Simulation summary

formula, space group, case, method, remark, result
alpha-Al2O3, -, "silicon–vacancy complex (SiAl–VO), charge -2, spin 1/2, about C1 symmetry, nucleus: O with 3 Al at 1.78 to 1.85 Å, 2.37 Å from the atom with the most spin", r2SCAN on HSE06 geometries, "the sign means little, as η is near 1", ¹⁷O quadrupole coupling constant -2.15 MHz
monoclinic ZrO2, P21/c, "interstitial N, charge +2, spin 1/2, about C1 symmetry, nucleus: O with 1 N at 1.36 Å and 3 Zr at 2.26 to 2.44 Å, 1.36 Å from the atom with the most spin", r2SCAN on HSE06 geometries, -, ¹⁷O quadrupole coupling constant -11.8 MHz; Voronoi atomic spin population ρ 0.120 electrons